## monoclinic HfO2 (P21/c), Mn replacing Hf, charge -2, 5 unpaired electrons, no free-carrier scattering, 1e20 defects/cm³, 300 K, relaxation-time approximation
PBEsol (partly with r²SCAN force constants) + T-matrix and Boltzmann transport results
remark: the same calculation in r2SCAN missed its lab check on dopants that give free carriers; the defect's scattering is probably a little low; leaves out scattering by the defect's spin or reorientation; the host's anharmonic force constants fit less well than usual
ν at 50% cumulative κL: 2.1 THz
phonon mean free path at 50% cumulative thermal conductivity: 38 nm

## zinc-blende AlP (F-43m), Fe replacing Al, neutral, 5 unpaired electrons, 1e20 defects/cm³, 300 K, relaxation-time approximation
HSE06 (partly with r²SCAN force constants) + T-matrix and Boltzmann transport results
remark: the same calculation in r2SCAN missed its lab check; leaves out scattering by the defect's spin or reorientation
ν at 50% cumulative κL: 2.4 THz
phonon mean free path at 50% cumulative thermal conductivity: 230 nm

## zinc-blende BP (F-43m), Ti interstitial defect, charge +1, 3 unpaired electrons, no free-carrier scattering, 1e20 defects/cm³, 300 K, relaxation-time approximation
HSE06 (partly with r²SCAN force constants) + T-matrix and Boltzmann transport results
remark: the same calculation in r2SCAN missed its lab check on dopants that give free carriers; leaves out scattering by the defect's spin or reorientation
ν at 50% cumulative κL: 3.3 THz
phonon mean free path at 50% cumulative thermal conductivity: 950 nm

## diamond-cubic Ge, substitutional Te dopant, neutral, 1e20 defects/cm³, 300 K, relaxation-time approximation
HSE06 (partly with r²SCAN force constants) + T-matrix and Boltzmann transport results
remark: the same calculation in r2SCAN missed its lab check; from a small supercell, whose images affect the defect strongly; the force constants are rough
ν at 50% cumulative κL: 0.98 THz
phonon mean free path at 50% cumulative thermal conductivity: 900 nm

## C (Fd-3m), Bi on C's site, neutral, 1 unpaired electron, 1e20 defects/cm³, 300 K, relaxation-time approximation
PBEsol (partly with r²SCAN force constants) + T-matrix and Boltzmann transport results
remark: the same calculation in r2SCAN missed its lab check; leaves out scattering by the defect's spin or reorientation; from a small supercell, whose images affect the defect strongly
ν at 50% cumulative κL: 13 THz
phonon mean free path at 50% cumulative thermal conductivity: 98 nm